DFT results

Task: estimate the DFT (LDA) result for monoclinic HfO2, space group P21/c, with In on 6.25% and Ta on 6.25% of cation sites (relaxed lattice parameters and positions (zero stress), one Hf28In2Ta2O64 SQS, no configurational averaging) (remark: not checked against measurements).
Answer: ΔE vs. Pca2_1 -41.9 meV per formula unit

Q: What does PBEsol ΔSCF on HSE06 geometries give for a Hf atom (bonded to 5 O at 1.98 to 2.25 Å; 2.3 Å from the defect's centre; 2.0 Å into the amorphous HfO2 from the interface) at an O vacancy (charge +2; 3.1 Å into the amorphous HfO2 from the interface) in a stack of a-HfO2-coated a-Al2O3 (remark: atoms' shifts narrowly missed their lab check; one small model of the interface; the frozen core made Hf's shifts 21% too large in test molecules)?
A: The Hf 4f chemical shift from the average binding energy in the bulk-like region of the amorphous HfO2 in the absence of the defect is 1.11 eV, the Hf 4f core-level shift in the initial-state approximation, relative to the average for atoms inside the amorphous HfO2 in the absence of the defect is 1.01 eV and the final-state term in ΔEB(Hf 4f), taking the interior mean of the defect-free amorphous HfO2 as zero is 0.10 eV.